| Compound | Space group | Theory | Remark | Energy of mixing ΔE_mix (reference states: TaMo2 and TaNb2, both in space group P4/mmm) [meV atom⁻¹] |
|---|---|---|---|---|
| TaNbMo | I4/mmm | optB88-vdW | doubtful: it includes the strain energy of another functional's geometry | 13.76 |